{"compound": "a-Al₂O₃ with a surface OH coverage of 7.2 per nm²", "system": "Mo(CO)6 adsorbed on a full inhibitor layer of butylamine (bound by BuNH2 + OH* → C4H10N* + H2O; 3.6 per nm²), less one molecule per cell,, 1.11 nm² cell", "method": "transition-state theory on HSE06-D3(BJ)//r2SCAN+rVV10", "remark": "not checked against measurements; one patch of a glass that a learned potential made; the slab has a lower form; with estimated vibrations", "kB T² d ln k_des/dT for molecular desorption at 250 °C [eV]": 0.59, "log10 of the molecular desorption rate constant in s⁻¹ at 150 °C": 9.4, "log10 of the molecular desorption rate constant in s⁻¹ at 250 °C": 10.7, "log10 of the molecular desorption rate constant in s⁻¹ at 350 °C": 11.6}
{"compound": "a-SiO₂ with a surface OH coverage of 4.1 per nm²", "system": "thiophene adsorbed, 1.45 nm² cell", "method": "transition-state theory on rev-vdW-DF2//r2SCAN+rVV10", "remark": "not checked against measurements; one patch of a glass that a learned potential made; the reference surface relaxed to a lower form; the slab has a lower form", "kB T² d ln k_des/dT for molecular desorption at 250 °C [eV]": 0.54, "log10 of the molecular desorption rate constant in s⁻¹ at 150 °C": 9.4, "log10 of the molecular desorption rate constant in s⁻¹ at 250 °C": 10.7, "log10 of the molecular desorption rate constant in s⁻¹ at 350 °C": 11.5, "log10 of the molecular desorption rate constant in s⁻¹ at 450 °C": 12.0}
{"compound": "clean molybdenum (110) surface", "system": "MoO2Cl2 adsorbed on a full inhibitor layer of benzenethiol (bound by PhSH → C6H5* + S* + ½ H2; 2.0 per nm²), 1.54 nm² cell", "method": "transition-state theory on optB88-vdW//r2SCAN+rVV10", "remark": "not checked against measurements; with estimated vibrations", "kB T² d ln k_des/dT for molecular desorption at 400 °C [eV]": 1.84, "log10 of the molecular desorption rate constant in s⁻¹ at 250 °C": 0.4, "log10 of the molecular desorption rate constant in s⁻¹ at 400 °C": 4.4, "log10 of the molecular desorption rate constant in s⁻¹ at 550 °C": 6.9}
{"compound": "clean ruthenium (0001) surface", "system": "HfCl4 adsorbed on a full inhibitor layer of trichloro(propyl)silane (bound by Si(nPr)Cl3 → SiC3H7Cl* + 2 Cl*; 1.3 per nm²), less one molecule per cell,, 1.57 nm² cell", "method": "transition-state theory on optB88-vdW//r2SCAN+rVV10", "remark": "not checked against measurements; with estimated vibrations", "kB T² d ln k_des/dT for molecular desorption at 250 °C [eV]": 2.44, "log10 of the molecular desorption rate constant in s⁻¹ at 150 °C": -11.5, "log10 of the molecular desorption rate constant in s⁻¹ at 250 °C": -6.0, "log10 of the molecular desorption rate constant in s⁻¹ at 350 °C": -2.2}
{"compound": "clean tungsten (110) surface", "system": "HfCl4 adsorbed, 1.13 nm² cell", "method": "transition-state theory on rev-vdW-DF2//r2SCAN+rVV10", "remark": "this method missed its lab check on desorption", "kB T² d ln k_des/dT for molecular desorption at 250 °C [eV]": 2.63, "log10 of the molecular desorption rate constant in s⁻¹ at 150 °C": -14.0, "log10 of the molecular desorption rate constant in s⁻¹ at 250 °C": -8.0, "log10 of the molecular desorption rate constant in s⁻¹ at 350 °C": -3.9, "log10 of the molecular desorption rate constant in s⁻¹ at 450 °C": -1.0}
{"compound": "amorphous Si₃N₄ with surface densities of 4.3 NH₂ and 4.3 NH per nm²", "system": "WCl5 adsorbed on a full inhibitor layer of acetylacetone (enol) (bound by Hacac + NH2* → C5H7O2* + NH3; 3.4 per nm²), 1.16 nm² cell", "method": "transition-state theory on HSE06-D3(BJ)//r2SCAN+rVV10", "remark": "not checked against measurements; one patch of a glass that a learned potential made; the slab has a lower form; with estimated vibrations", "kB T² d ln k_des/dT for molecular desorption at 400 °C [eV]": 1.66, "log10 of the molecular desorption rate constant in s⁻¹ at 250 °C": 3.0, "log10 of the molecular desorption rate constant in s⁻¹ at 400 °C": 6.5, "log10 of the molecular desorption rate constant in s⁻¹ at 550 °C": 8.8}
{"compound": "a-HfO₂ with a surface OH coverage of 6.7 per nm²", "system": "GeH4 adsorbed, 1.19 nm² cell", "method": "transition-state theory on ωB97M-V//r2SCAN+rVV10", "remark": "not checked against measurements; one patch of a glass that a learned potential made", "kB T² d ln k_des/dT for molecular desorption at 250 °C [eV]": 0.35, "log10 of the molecular desorption rate constant in s⁻¹ at 150 °C": 9.8, "log10 of the molecular desorption rate constant in s⁻¹ at 250 °C": 10.6, "log10 of the molecular desorption rate constant in s⁻¹ at 350 °C": 11.1, "log10 of the molecular desorption rate constant in s⁻¹ at 450 °C": 11.5}